{"compound": "amorphous Ga-Zn-O with Ga:Zn = 1:2", "system": "O atom (neighbours Ga at 1.83 Å (which has 4 O), Ga at 1.89 Å (4 O), Zn at 1.93 Å (4 O)), no defects, quench #3, broadening = 1 eV, energy calibrated to expt. ZnO peak", "method": "r2SCAN with half a core hole", "remark": "not checked against measurements; a learned potential made the glass", "O K-edge absorption cross section at the 1st of 4 peaks [Mb]": 0.80, "O K-edge absorption cross section at the 2nd of 4 peaks [Mb]": 1.23, "O K-edge XAS peak height (absolute cross section, 3rd of 4 peaks) [Mb]": 0.52, "O K-edge XAS intensity at the top of peak 4 of 4 (as a cross section) [Mb]": 0.50}